Calculated properties

Q: What does ωB97M-V/SMD//B3LYP-D4 with 12 explicit outer waters plus a DLPNO-CCSD(T) correction found without them give for the reaction [Pt(OH)4(H2O)2] + C5H8O2 ⇌ [Pt(C5H7O2)(OH)3(H2O)2] + H2O in aqueous solution (ligand, in any protonation state: acetylacetonate) (remark: not checked against measurements, and ωB97M-V/SMD's mean absolute error on binding constants is 2.5 log units)?
A: The log10(Keq) at T = 25 °C is 9.5.

Q: What does LC-ωPBE-D3(BJ)/SMD//B3LYP-D4 with no outer waters give for the solution-phase exchange [WO3(OH)]⁻ + C4H6O5 ⇄ [WO2(C4H4O5)(OH)]⁻ + H2O (solvent: water) (ligand, in any protonation state: L-malate) (remark: not checked against measurements, and ωB97M-V/SMD's mean absolute error on binding constants is 9.3 log units)?
A: The log10(Keq) at T = 25 °C is 8.5.

Q: What does r2SCAN-D4/SMD//B3LYP-D4 with no outer waters give for the binding of C2H4O2 to [MoO(OH)3(H2O)] in water to give [MoO(C2H3O2)(OH)2(H2O)2] (ligand, in any protonation state: acetate) (remark: not checked against measurements, and ωB97M-V/SMD's mean absolute error on binding constants is 9.3 log units)?
A: The log10(Keq) at T = 25 °C is 0.3.

Task: estimate the LC-ωPBE-D3(BJ)/SMD//B3LYP-D4 with no outer waters result for the reaction [WO2(C6H4O2)(OH)(H2O)]⁻(aq) + C6H6O2(aq) ⇌ [WO(C6H4O2)2(OH)]⁻(aq) + 2 H2O (ligand, in any protonation state: catecholate) (remark: not checked against measurements, and ωB97M-V/SMD's mean absolute error on binding constants is 9.3 log units).
Answer: log10(Keq) at T = 25 °C 1.1

Q: What does PBE0-D3(BJ)/SMD//B3LYP-D4 with no outer waters give for the reaction [Hf(C5H7O2)(OH)3(H2O)] + C5H8O2 ⇌ [Hf(C5H7O2)2(OH)2(H2O)] + H2O in aqueous solution (ligand, in any protonation state: acetylacetonate) (remark: not checked against measurements, and ωB97M-V/SMD's mean absolute error on binding constants is 9.3 log units)?
A: The log10(Keq) at T = 25 °C is 3.4.

Q: What does r2SCAN-D4/SMD//B3LYP-D4 with 12 explicit outer waters give for the aqueous equilibrium [TiO(H3PO4)(H2O)4]²⁺ + H3PO4 ⇌ [Ti(H2PO4)(H3PO4)(OH)(H2O)3]²⁺ + H2O (ligand, in any protonation state: phosphate) (remark: not checked against measurements, and ωB97M-V/SMD's mean absolute error on binding constants is 2.5 log units)?
A: The log10(Keq) at T = 25 °C is 1.5.

Q: What does DLPNO-CCSD(T)/CBS//B3LYP-D4 plus ωB97M-V/SMD solvation with no outer waters give for the ligand substitution [TiO(H2O)5]²⁺ + C2H6O2 ⇄ [TiO(C2H6O2)(H2O)3]²⁺ + 2 H2O in aqueous medium (ligand, in any protonation state: ethylene glycol) (remark: not checked against measurements, and ωB97M-V/SMD's mean absolute error on binding constants is 9.3 log units)?
A: The log10(Keq) at T = 25 °C is 1.3.